How well do first-principles methods describe monazite-type LaAsO4?

Formation energy: experiment: -1556.9 kJ/mol, or -2.6894 eV/atom (formation enthalpy, 298 K) | calculated: PBEsol -2.438 eV/atom; MACE-MPA-0 (machine-learned potential) -2.549 eV/atom; r2SCAN -2.608 eV/atom; HSE06 -2.489 eV/atom; r2SCAN+rVV10 -2.662 eV/atom